r2SCAN+rVV10 run on a free-standing (100) film of 6 cation layers cut from non-polar orthorhombic (Pbcn) ZrO2, indexed on a 5.0 × 5.6 × 5.2 Å cell, with 1 × (O replaced by NH) on each face per 29 Å² cell (remark: not checked against measurements; the Pbcn crystal isn't quite a minimum; it may have no barrier to the lower form; sensitive to the arrangement of H; only metastable; the k-mesh can miss a band edge) finished: ionisation energy I (mean of top and bottom faces) = 5.94 eV, depth of the conduction band minimum below the vacuum level, averaged over both faces = 2.34 eV, calculated electronic band gap (counting any surface states) = 3.60 eV
HSE06 on r2SCAN+rVV10 geometries run on isolated slab with 8 metal-atom layers built from bulk P42/nmc HfO2 in the (100) orientation, indexed on a 3.6 × 3.6 × 5.2 Å cell, with 1 × (O replaced by 2 F) on each face per 37 Å² cell (remark: this method missed its lab check; it may have no barrier to the lower form; only metastable; the k-mesh can miss a band edge) finished: depth of the bulk valence band maximum below the average of the two surface vacuum levels = 9.15 eV
one-shot HSE06 on r2SCAN+rVV10 orbitals and geometries run on a free-standing (-111) film of 6 cation layers cut from monoclinic (P21/c) Hf0.5Zr0.5O2, Hf and Zr in alternate planes, bare, doped with 1 Ba for Hf and 1 O vacancy per 44 Å² cell, dopants in the middle layers (remark: not checked against measurements; the k-mesh can miss a band edge) finished: IP (surface with the higher vacuum level) = 7.65 eV, ionisation energy on the lower-vacuum-level side = 7.39 eV, E_EA on the high-vacuum-level side of the film = 2.74 eV, depth of the conduction band minimum below the lower of the two surface vacuum levels = 2.49 eV, calculated electronic band gap (counting any surface states) = 4.91 eV
one-shot HSE06 on r2SCAN+rVV10 orbitals and geometries run on unsupported (100) thin film of β-phase (C2/m) Ga2O3 with a thickness of 6 cation layers, indexed on a 12.2 × 3.0 × 5.8 Å cell, 2×1 cell, bare, doped with 1 Si for Ga and 1 N for O per 35 Å² cell, dopants in the outermost cation layer (remark: not checked against measurements; the k-mesh can miss a band edge) finished: ionization energy (IE) on the side nearer the dopant atoms = 7.25 eV, far-side ionization potential (IP) = 6.64 eV, χ (dopant-side surface) = 4.66 eV, surface electron affinity on the side of the slab furthest from the dopant atoms = 4.05 eV, calculated electronic band gap (counting any surface states) = 2.59 eV
one-shot HSE06 on r2SCAN+rVV10 orbitals and geometries run on unsupported (100) thin film of β-phase (C2/m) Ga2O3 with a thickness of 6 cation layers, indexed on a 12.2 × 3.0 × 5.8 Å cell, 2×1 cell, bare, doped with 2 Zn for Ga and 1 O vacancy per 35 Å² cell, dopants in the outermost cation layer (remark: not checked against measurements; the k-mesh can miss a band edge) finished: ionization energy (IE) on the side nearer the dopant atoms = 7.78 eV, far-side ionization potential (IP) = 8.04 eV, χ (dopant-side surface) = 3.88 eV, surface electron affinity on the side of the slab furthest from the dopant atoms = 4.14 eV, calculated electronic band gap (counting any surface states) = 3.90 eV
r2SCAN+rVV10 run on unsupported (001) nanosheet comprising 6 cationic layers of antipolar Pbca-ZrO2, indexed on a 10.1 × 5.3 × 5.1 Å cell, bare, doped with 1 Ti for Zr per 53 Å² cell, dopants in the outermost cation layer (remark: not checked against measurements; the k-mesh can miss a band edge) finished: ionization energy (IE) on the side nearer the dopant atoms = 7.15 eV, far-side ionization potential (IP) = 6.96 eV, χ (dopant-side surface) = 3.76 eV, surface electron affinity on the side of the slab furthest from the dopant atoms = 3.57 eV, calculated electronic band gap (counting any surface states) = 3.39 eV
one-shot HSE06 on r2SCAN+rVV10 orbitals and geometries run on M-phase (P21/c) ZrO2 (-111) film with 6 layers of metal ions and vacuum on both sides, bare, doped with 1 Be for Zr and 1 O vacancy per 44 Å² cell, dopants in the middle layers (remark: not checked against measurements; the k-mesh can miss a band edge) finished: IP (surface with the higher vacuum level) = 7.55 eV, ionisation energy on the lower-vacuum-level side = 7.23 eV, E_EA on the high-vacuum-level side of the film = 2.92 eV, depth of the conduction band minimum below the lower of the two surface vacuum levels = 2.61 eV, calculated electronic band gap (counting any surface states) = 4.62 eV
r2SCAN+rVV10 run on free-standing wz-ZnO(0001) (bulk space group P6_3mc, thickness of 7 cation layers), 2×2 cell, with 2 × (OH⁻ added on the positive face and H⁺ added on the negative face), doped with 1 Be for Zn per 36 Å² cell, dopants in the outermost cation layer at the polarization's negative face (remark: not checked against measurements; sensitive to the arrangement of H; the k-mesh can miss a band edge) finished: ionisation energy E_I on the P+ side = 4.25 eV, IP on the negative side of the polarization = 4.61 eV, E_vac − E_CBM at the positive polar face = 2.96 eV, E_ea (negatively polarised face) = 3.33 eV, calculated electronic band gap (counting any surface states) = 1.29 eV
r2SCAN+rVV10 run on a free-standing (211) film of 5 cation layers cut from antipolar orthorhombic (Pbca) Hf0.5Zr0.5O2, indexed on a 10.0 × 5.2 × 5.1 Å cell, Hf and Zr in alternate planes, at -1.5% biaxial strain, bare (remark: the same calculation in HSE06 missed its lab check; the k-mesh can miss a band edge) finished: bulk-referenced ionization potential on the side with the higher vacuum level = 7.65 eV, ionisation potential from the bulk valence band maximum at the lower-vacuum-level face = 7.59 eV
r2SCAN+rVV10 run on a free-standing (001) film of 6 cation layers cut from monoclinic (P21/c) ZrO2, 2×1 cell, bare, doped with 1 Sn for Zr per 54 Å² cell, dopants in the middle layers (remark: not checked against measurements; the k-mesh can miss a band edge) finished: IP (surface with the higher vacuum level) = 8.15 eV, ionisation energy on the lower-vacuum-level side = 7.95 eV, E_EA on the high-vacuum-level side of the film = 4.12 eV, depth of the conduction band minimum below the lower of the two surface vacuum levels = 3.93 eV, calculated electronic band gap (counting any surface states) = 4.03 eV
one-shot HSE06 on r2SCAN+rVV10 orbitals and geometries run on freestanding (110)-oriented rutile GeO2 (P42/mnm) film 4 cation layers thick, 2×1 cell, with 1 × (O added as a peroxide) on each face per 36 Å² cell (remark: this method missed its lab check; the k-mesh can miss a band edge) finished: depth of the bulk valence band maximum below the average of the two surface vacuum levels = 9.56 eV
r2SCAN+rVV10 run on substrate-free cubic CeO2 film (Fm-3m fluorite phase, (111) orientation, 5 cation layers), with 3 HF taken up on each face per 51 Å² cell (remark: the same calculation in HSE06 missed its lab check; sensitive to the arrangement of H; the k-mesh can miss a band edge) finished: depth of the bulk valence band maximum below the average of the two surface vacuum levels = 7.95 eV
one-shot HSE06 on r2SCAN+rVV10 orbitals and geometries run on a free-standing (110) film of 10 cation layers cut from rock salt (Fm-3m) AlN, 2×2 cell, with 2 H2O taken up on each face per 46 Å² cell (remark: this method missed its lab check; sensitive to the arrangement of H; the k-mesh can miss a band edge) finished: depth of the bulk valence band maximum below the average of the two surface vacuum levels = 4.46 eV
one-shot HSE06 on r2SCAN+rVV10 orbitals and geometries run on a free-standing (111) film of 6 cation layers cut from monoclinic (P21/c) Hf0.5Zr0.5O2, Hf and Zr in alternate planes, bare, doped with 1 Ge for Hf per 49 Å² cell, dopants in the second cation layer (remark: not checked against measurements; the k-mesh can miss a band edge) finished: ionization energy (IE) on the side nearer the dopant atoms = 7.87 eV, far-side ionization potential (IP) = 7.74 eV, χ (dopant-side surface) = 2.56 eV, surface electron affinity on the side of the slab furthest from the dopant atoms = 2.44 eV, calculated electronic band gap (counting any surface states) = 5.30 eV
r2SCAN+rVV10 run on freestanding (101)-oriented rutile SnO2 (P42/mnm) film 2 cation layers thick, bare (remark: the same calculation in HSE06 missed its lab check; the k-mesh can miss a band edge) finished: depth of the bulk valence band maximum below the average of the two surface vacuum levels = 7.93 eV
r2SCAN+rVV10 run on isolated slab with 6 metal-atom layers built from bulk P42/nmc ZrO2 in the (101) orientation, indexed on a 3.6 × 3.6 × 5.2 Å cell, with 2 H2O taken up on each face, doped with 2 Gd for Zr and 1 O vacancy per 45 Å² cell, dopants in the second cation layer (remark: not checked against measurements; includes a lasting rearrangement of the host; sensitive to the arrangement of H; the k-mesh can miss a band edge; 4f levels left out) finished: ionization energy (IE) on the side nearer the dopant atoms = 6.13 eV, far-side ionization potential (IP) = 6.89 eV, χ (dopant-side surface) = 1.89 eV, surface electron affinity on the side of the slab furthest from the dopant atoms = 2.65 eV, calculated electronic band gap (counting any surface states) = 4.24 eV